Computed values

## Bi2 Mg1 Te4 (#166)
HSE results
theoretical bandgap: 1.0 eV

## calcium metaplumbate (#63)
r²SCAN results
V/N: 13 Å³ per atom

## Cs2 Ge3 O7 (#113)
r2SCAN+rVV10 results
crystallographic density D_x: 4.66 g/cc
energy relative to the most stable decomposition products: 35 meV per atom
energy of cohesion: 4.73 eV atom⁻¹

## Cd1 Mg3 O9 Ta2 (#143)
r2SCAN+rVV10 results
crystallographic density D_x: 6.82 g/cc
energy of cohesion: 6.17 eV atom⁻¹

## NaTlTe2 (P-6m2)
r2SCAN+rVV10 results
maximum zone-center phonon frequency without the nonanalytic correction: 155 cm^-1
frequency of the lowest-lying optical mode: 39 cm^-1
frequency ω for in-phase motion of sodium and its periodic copies: 138 cm^-1

## Ge1 Se4 Sr1 Zn1 (#23)
r²SCAN results
pressure dependence of the mean index of refraction d⟨n⟩/dP: 37.00 10⁻³ per GPa
largest stress-optical coefficient: 23.95 per TPa
maximum acousto-optic figure of merit M_2 for longitudinal waves: 65.9 10⁻¹⁵ s³/kg
max. Brillouin FOM (n⁷p²/ρv): 1596.6 10⁻⁹ m² s/kg

## As1 K1 P2 Zn4 (#160)
r²SCAN results
electron effective mass m*: 0.35 m0

## Cd1 P2 Se6 Sn1 (#4)
r²SCAN results
theoretical smallest direct band-gap energy E_g,dir: 1.83 eV

## Ba3 Ge3 Sr2 (#121)
r²SCAN results
formation energy: -0.6 eV atom⁻¹

## Ir1 La1 P1 Si2 (#107)
r2SCAN with the coupling to phonons results
electronic specific heat coefficient γ calculated with r2SCAN: 5.16 mJ/(mol K²)

## Cu2 Ge1 Te4 Zn1 (#25)
r2SCAN+rVV10 results
magnetization M: 0.0 Bohr magnetons per atom

## Cs4 S5 Te1 (#31)
r2SCAN+rVV10 results
crystallographic density D_x: 3.95 g/cc
energy relative to the most stable decomposition products: -1 meV per atom
energy of cohesion: 3.13 eV atom⁻¹

## Ag1 I1 In2 Te3 (#1)
r2SCAN+rVV10 results
formation energy: -0.4 eV atom⁻¹

## lutetium niobate (#13)
r²SCAN results
magnetization M: 0.0 Bohr magnetons per atom

## Ca1 Mg4 Pd1 (#51)
r²SCAN results
solar absorption efficiency of a flat surface: 22 %
plasmonic figure of merit −ε′/ε″ at 532 nm: 1.52
reflectivity at 532 nm: 76 %
visible light transmittance of a film 10 nm thick: 32 %
reflectivity difference ΔR between polarisations at λ = 532 nm: 0 points

## Ag1 S2 Sc1 (#166)
r²SCAN results
V/N: 19 Å³ per atom

## In2 Lu1 Mg1 (#139)
r²SCAN results
crystallographic density D_x: 7.61 g/cc
energy relative to the most stable decomposition products: 106 meV per atom
energy of cohesion: 3.04 eV atom⁻¹
Fermi-level density of states: 0.44 per eV per atom

## samarium oxysulfide (#164)
perturbation theory (PBEsol) results
clamped-ion permittivity ε_∞ used for AMSET transport calculations: 5.4

## Bi2 Po1 Te2 (#166)
r2SCAN+D4 results
magnetization M: 0.0 Bohr magnetons per atom

## Be2 Cl6 Cs1 Li1 (#1), gap: G0W0
the Bethe-Salpeter equation (on r2SCAN's bands) results
BSE-calculated electron–hole binding energy of the lowest-lying spin-singlet exciton: 1.040 eV
energy offset ΔE of the lowest optically bright exciton from the lowest singlet state: 159 meV
splitting between the lowest singlet and the first non-dark singlet: 48 meV
total oscillator strength of the first bright excitonic transition: 0.17 per nm³
oscillator strength f of the lowest-energy bright exciton, maximized over light polarization: 0.5 per nm³
E(S_1) − E(T_1): 113.8 meV

## Bi1 F6 Sc1 (#148)
r²SCAN results
formation energy: -3.4 eV atom⁻¹

## BST50 (#194)
DD-r2SCANH with spin-orbit coupling results
theoretical bandgap: 3.8 eV
experimental value: Ba0.5Sr0.5TiO3 (alloy, Pm-3m): optical gap = 3.96 eV (film)

## Ir1 P1 Sb1 (#14)
r²SCAN results
V/N: 19 Å³ per atom

## Ca3 Mg1 N4 Ti1 (#2)
r²SCAN results
theoretical Kane energy at the minimum direct band gap: 0.63 eV

## KAlHF3 (P4bm)
r2SCAN+rVV10 results
V/N: 13 Å³ per atom

## cotunnite (PbCl2) (Pnma)
r2SCAN, of the electrons alone, at long wavelengths results
refractive index anisotropy (Δn): 0.058
optical refractive index: 2.172
experimental value: refractive index = 2.199 (cotunnite, at 589 nm)

## La2 Sb3 Yb2 (#199)
PBEsol, Reuss's bound at 300 K results
bulk modulus in the Reuss approximation at 300 K calculated with the PBEsol functional: 48 GPa

## Bi4 La2 Ni1 (#38), no spin
r2SCAN+rVV10 results
crystallographic density D_x: 9.68 g/cc
energy of cohesion: 4.03 eV atom⁻¹
Fermi-level density of states: 0.641 per eV per atom

## C2 Hg1 N2 (#122)
r2SCAN+rVV10 results
minimum optical phonon frequency at q = 0: 37 cm^-1
highest zone-centre vibrational frequency including the LO shift: 2259 cm^-1

## Au1 Ba1 K3 Mg1 (#129)
r²SCAN results
crystallographic density D_x: 2.48 g/cc
energy relative to the most stable decomposition products: 5 meV per atom
energy of cohesion: 1.91 eV atom⁻¹
Fermi-level density of states: 0.69 per eV per atom

## Sb1 Se1 Y1 (#129)
r2SCAN, for the best-conducting or the mean polarisation results
first plasmon energy E_p (best-conducting or mean polarisation): 17.03 eV

## Na2Zn2AsP (P4mm)
r²SCAN results
magnetization M: 0.0 Bohr magnetons per atom